At the r2SCAN+rVV10 level, the TlErS2(0001)/WSe2(0001) interface shows an interface separation energy of 0.199 J/m2, a shortest interfacial contact distance of 3.62 Å and an interface dipole of 0.0274 eV.

According to r2SCAN with HSE06 band edges, an IrO2 contact on Si(111) (remark: this method failed a lab check: a barrier's change between two nitrides or other such compounds on Si or Ge) has a Schottky barrier to the conduction band of 0.565 eV and a Schottky barrier to the valence band of 0.554 eV.

At the r2SCAN+rVV10 with HSE06 band edges level, a bilayer with YOI on top of CdPSe3 shows a barrier height for electrons going from CdPSe3 to YOI of 1.44 eV.

According to r2SCAN+rVV10, I41md NbP(101) on Imma BaPbO3(001) (remark: this method failed a lab check: work of separation) has an interface separation energy of 4.24 J/m2.

According to r2SCAN+rVV10 with HSE06 band edges, the MgTe(11-20)/PbSb2O6(10-12) heterointerface has a barrier height for holes going from MgTe to PbSb2O6 of 1.64 eV and a barrier height for electrons going from PbSb2O6 to MgTe of 1.54 eV.

According to r2SCAN+rVV10, the YNi2(110)/cubic CdS(110) interface has a shortest interfacial contact distance of 2.15 Å and an interface dipole of -0.742 eV.

According to r2SCAN+rVV10, the BaZrO3(100)/AuBr(001) interface has an interface separation energy of 0.376 J/m2, a shortest interfacial contact distance of 2.85 Å and an interface dipole of -1.06 eV.

According to r2SCAN+rVV10 with HSE06 band edges, a Cu(100) contact to Ba4As2O(001) (remark: this method failed a lab check: a barrier's change between two metals on one substrate) has a Schottky barrier to the conduction band of 0.0515 eV and a Schottky barrier to the valence band of 1.08 eV.

According to r2SCAN+rVV10, P4/mcc NbTe4(100) on Fd-3m C(111) has a shortest interfacial contact distance of 2.20 Å.

At the r2SCAN+rVV10 level, the Cu(111)/cubic CdSe(111)A interface, fit 3 shows a shortest interfacial contact distance of 2.27 Å and an interface dipole of -0.251 eV.

At the r2SCAN+rVV10 level, the HfS2(0001)/cubic CuI(110) interface shows an interface separation energy of 0.188 J/m2, a shortest interfacial contact distance of 2.20 Å and an interface dipole of 0.473 eV.

According to r²SCAN, ZnAlSbTe [R3m] has a V/N of 29.5 A^3/atom.

At the r2SCAN+rVV10 with HSE06 band edges level, Fm-3m KBr(100) on I213 Hg3S2Cl2(100) shows a barrier height for holes going from KBr to Hg3S2Cl2 of -0.859 eV and a barrier height for electrons going from Hg3S2Cl2 to KBr of 1.58 eV.

At the HSE06+SOC level, the CdSe/MgSe interface grown on MgSe(001) shows a barrier height for electrons going from CdSe to MgSe of 1.30 eV, a barrier height for holes going from CdSe to MgSe of 0.901 eV, a theoretical energy gap of CdSe of 1.33 eV and a theoretical energy gap of MgSe of 3.52 eV.

At the r2SCAN+rVV10 level, the Pd4Se(001)/orthorhombic BiVO4(010) interface shows a shortest interfacial contact distance of 2.12 Å and an interface dipole of -0.491 eV.

At the r2SCAN+rVV10 level, Fd-3m MgIn2S4(100) on I4/mmm Ba2HfS4(001) shows an interface separation energy of 0.601 J/m2, a shortest interfacial contact distance of 2.46 Å and an interface dipole of 1.39 eV.

At the r²SCAN level, InAlN2 [Pna21] shows a V/N of 12.7 A^3/atom.

At the r2SCAN+rVV10 level, the PdCoO2(01-12)/BaAg2(011) interface shows an interface separation energy of 1.63 J/m2, a shortest interfacial contact distance of 2.40 Å and a contact potential across the interface of 2.69 eV.

At the r2SCAN+rVV10 level, the Ti2AlN(0001)/Ti2GaN(0001) interface shows an interface separation energy of 5.40 J/m2, a shortest interfacial contact distance of 2.75 Å and a contact potential across the interface of 0.674 eV.

According to r2SCAN+rVV10, the Ag2SiS3(001)/tetragonal BaTiO3(100) interface has an interface separation energy of 0.671 J/m2, a shortest interfacial contact distance of 2.42 Å and an interface dipole of 0.608 eV.

At the r2SCAN+rVV10 level, 1L-GaSe in contact with NiTe2 shows a W_ad (unrelaxed) of 0.263 J/m2, an equilibrium interlayer distance d_eq of 3.47 Å, a contact work function of 4.66 eV and a ΔE_vac on adding the sheet of -0.156 eV.

According to r2SCAN+rVV10, the NdHg(100)/Ba2In2O5(100) interface (remark: this method failed a lab check: work of separation) has an interface separation energy of 3.10 J/m2.

At the r2SCAN+rVV10 with HSE06 band edges level, a bilayer with ZrSSe on top of WSTe (remark: unreliable, as it has next to no gap) shows a barrier height for electrons going from WSTe to ZrSSe of -1.38 eV.

At the r2SCAN with hybrid band edges level, an a-Zr0.6Si0.4O2/4H-SiC gate stack (remark: a learned potential made the glass) shows a valence band offset (barrier for holes) of 2.57 eV.